DFT results

We ran r2SCAN+rVV10 on polar orthorhombic (Pca21) HfO2 with Fe on 18.8% of the cation sites and compensating vacancies on 4.69% of the O sites (stress-free, one quasi-random Hf26Fe6O61 cell) and found that its orientationally averaged static dielectric constant, clamped cell is 23.9, its static dielectric tensor component ε11 at fixed strain, with 1 along the long axis a is 19.8, its static relative permittivity εr along the b axis at constant strain is 24.4 and its polar-axis (c) static dielectric constant, strain-clamped is 27.5.
When zirconium-alloyed rutile TiO2 containing 4 Zr in place of Ti per 8 formula units (stress-free monoclinic Cm structure, one SQS configuration, indexed on the ideal rutile cell with a ≤ b) is calculated with PBEsol on r2SCAN+rVV10 geometries (remark: this method missed its lab check; its symmetry isn't settled), the electronic contribution to the permittivity along a is 5.90, the ε^∞_bb is 5.90 and the high-frequency dielectric constant along c is 6.84.
We ran one-shot HSE06 on r2SCAN+rVV10 orbitals and geometries on a free-standing (111) film of 5 cation layers cut from polar orthorhombic (Pca21) ZrO2 (polar axis c, with 3 H2O taken up on each face per 46 Å² cell) (remark: this method missed its lab check; sensitive to the arrangement of H; the k-mesh can miss a band edge) and found that its ionisation energy I from bulk Ev at the surface with positive bound charge is 6.48 eV and its ionization energy from the bulk VBM at the negative polar surface is 8.21 eV.
When the transition state of the gas-phase reaction Al(CH3CH(CH3)O)(CH3)2 + B(OH)(OSiH3)2 → Al(OB(OSiH3)2)(CH3CH(CH3)O)(CH3) + CH4 (singlet path; second reactant: a molecular model of boron's hydroxyl; surface modeled: silica) is calculated with ωB97X-D3(BJ), the forming H–C bond length is 1.50 Å and the Mayer bond order between the bond-forming H and C atoms is 0.39.